Calculated properties

Al substituting for Si at the (131) twin boundary in C54 TiSi2, one solute atom per 0.73 nm², with a the shortest axis and c the longest by r²SCAN (remark: not checked against measurements) -> min E<sub>seg</sub> vs. substitutional solute in bulk TiSi<sub>2</sub> (E<sub>seg</sub> < 0: segregation favored) -0.21 eV